CaSnZn2O4 in Pmm2; DFT-r2SCAN; density ρ: 4.577 g cm⁻³; mean NN distance: 2.042 Å; a: 3.586 Å; cell length b: 7.056 Å; length of lattice vector c: 5.068 Å; ⟨dNN⟩ (Ca site, 4-fold coordination): 2.233 Å
tetragonal Zn₈Ge in #139; DFT-r2SCAN; density ρ: 7.373 g cm⁻³; mean NN distance: 2.699 Å; a: 8.281 Å; length of lattice vector c: 3.913 Å; ⟨dNN⟩ (Zn site, 12-fold coordination): 2.758 Å